First-principles data

According to r2SCAN+rVV10//rev-vdW-DF2, the reaction NH3* + Cl* → NH2* + HCl* on Mo(111) (remark: the same calculation in rev-vdW-DF2 missed its lab check; freeing the products takes more than this barrier; a reactant or product has no intact minimum) has an activation energy relative to the separately adsorbed reactants of 1.91 eV. At the rev-vdW-DF2 level, the CH2CHCCH2O + O → CHCHCCH2O + OH reaction with all species adsorbed on Ru(10-11) (remark: this method missed its lab check) shows an activation energy relative to the separately adsorbed reactants of 1.24 eV.